DFT results

According to GGA-PBEsol, rhombohedral Al1 Ga1 O3 (space group R-3c) has a ΔEf of -2.5 eV atom⁻¹.

At the r2SCAN meta-GGA level, orthorhombic O5 Ti1 W1 (space group Pmn21) (remark: doubtful: it includes the strain energy of another functional's geometry) shows a ΔEf of -2.7 eV atom⁻¹.